formula	symmetry	case	functional	remark	calculated energy gap [eV]	lab value
triclinic C8N32Si15V	P1, no. 1	-	HSE06	-	2.70	-
rhombohedral AsHKNO2	R-3, no. 148	-	HSE06	-	5.71	-
monoclinic O6Sn5	P2_1/c, no. 14	-	G0W0 with spin-orbit coupling	-	2.62	-
monoclinic AsCsTe2	P2_1/c, no. 14	-	HSE06	-	1.05	-
tetragonal ordered MgSe0.2S0.8	I4/mmm, no. 139	-	r2SCANh	-	3.80	-
monoclinic tin oxalate (SnC2O4)	C2/c, no. 15	-	HSE06	-	3.82	-
gamma-indium sesquiselenide	-	-	HSE06	-	1.98	band gap 1.81 eV (γ)
Ba4Nb2O9	P63/m	-	G0W0 with spin-orbit coupling	-	5.65	-
cubic tricalcium dinitride (Ca3N2)	Ia-3, no. 206	-	HSE06	-	2.06	band gap 1.55 eV (α, anti-bixbyite)
orthorhombic HgC3N2H6Cl2	Fddd, no. 70	-	HSE06	-	3.75	-
monoclinic GdO9Ta3	C2/c, no. 15	-	r2SCAN+rVV10	-	4.65	-
SnB2S4	Cccm	-	HSE06	-	2.35	-
tetragonal ordered CaZr0.125Ti0.875O3	I4/m, no. 87	-	HSE06	-	3.98	-
orthorhombic O6SbTaTi	Pna2_1, no. 33	start: r²SCAN	GW (G0W0 from r2SCAN)	-	3.82	-
triclinic Cu2SeSnTe3Zn	P1, no. 1	-	HSE06	-	0.78	-
tetragonal NbO8Pr2Sb	I-4m2, no. 119	-	HSE06	4f levels left out	5.06	-
monoclinic MnO6Si2Zn	C2/c, no. 15	-	r2SCANh	-	3.46	-
triclinic Hf7NbO16	P1, no. 1	-	r2SCAN	-	0.49	-
trigonal CaIr2O6	P-31m, no. 162	-	HSE06	-	1.67	-
SiTe	R3m	-	HSE06	-	0.18	SiTe (amorphous): optical gap 1.24 eV (mobility edge to mobility edge transition, pump-probe reflectivity)
monoclinic Ce3O14Th4	C2/m, no. 12	-	r2SCAN	-	2.11	-
Cu9Al27As17PSe18	Pmm2	-	r2SCANh	-	1.99	-
monoclinic Al12O24Se2Sr7W	Cm, no. 8	-	HSE06	-	1.98	-
orthorhombic Cu3NbS2Se2	Cmm2, no. 35	-	HSE06+D3	-	2.30	-